{"compound": "AuLaO₂", "space_group": "Pmmn", "method": "r²SCAN+rVV10", "volume [Å³/atom]": 17.1}
{"compound": "ordered LaCoGe₀.₅Si₀.₅", "space_group": "P4mm", "system": "double counting: fixed, kelvin: 600", "method": "PBEsol+DMFT at 600 K with a fixed double counting", "magnetic ions' share of the states at the poorer edge of the gap by DMFT, taken as 0 if there is no gap or a wide band sets it [%]": 0.0}
{"compound": "Bi₂GaCa₃Ba₃F", "space_group": "Amm2", "method": "r²SCAN+rVV10", "formation energy [eV/atom]": -1.36}
{"compound": "TiBN", "space_group": "Cmcm", "method": "DFT-PBE", "density [g/cm³]": 4.70, "energy above competing phases [meV/atom]": 326, "cohesive energy [eV/atom]": 6.67, "states at Fermi level [per eV per atom]": 0.24}
{"compound": "Fe₂BaRaO₅", "space_group": "C2", "method": "r²SCAN+rVV10", "net magnetic moment [μB/atom]": 0.00}
{"compound": "BiAuBa₃I₂", "space_group": "P4/mmm", "method": "hybrid DFT (HSE06)", "formation energy [eV/atom]": -1.34}
{"compound": "Cu11S8", "space_group": "R3m", "method": "DFT (r2SCAN)", "formation energy [eV/atom]": -0.23}
{"compound": "MgTlF₃", "space_group": "R-3", "method": "r²SCANh", "computed least direct gap [eV]": 5.44, "density [g/cm³]": 5.30, "energy above competing phases [meV/atom]": 27}
{"compound": "Be₂Ir₂Si", "space_group": "I4/mmm", "method": "DFT (r2SCAN)", "density [g/cm³]": 12.62, "cohesive energy [eV/atom]": 5.85, "states at Fermi level [per eV per atom]": 0.169}
{"compound": "Eu2IBrF2", "space_group": "P4mm", "method": "r²SCAN+rVV10", "shear modulus [GPa]": 22, "Young's modulus [GPa]": 54}
{"compound": "double perovskite IrFeLa₂O₆", "method": "DFT (r2SCAN)", "largest atomic moment [μB]": 3.78, "magnetisation [T]": 0.00, "lead of parallel spins over the best other order [meV per magnetic atom]": -22}
{"compound": "Sr₂Li₂BN₃", "space_group": "P-6m2", "method": "DFT (r2SCAN)", "density [g/cm³]": 3.01, "energy above competing phases [meV/atom]": 141, "cohesive energy [eV/atom]": 4.25}
{"compound": "BeGeF₄", "space_group": "P2₁", "method": "HSE06+D3", "volume [Å³/atom]": 14.0}
{"compound": "BeTiO3", "space_group": "R-3c", "method": "DFT-PBE", "net magnetic moment [μB/atom]": 0.00}
{"compound": "BiLu₂OF₇", "space_group": "P1", "method": "hybrid DFT (HSE06)", "formation energy [eV/atom]": -3.51}
{"compound": "Hf5Sn2Te4S8", "space_group": "C2/m", "method": "hybrid DFT (HSE06)", "computed band gap [eV]": 0.99}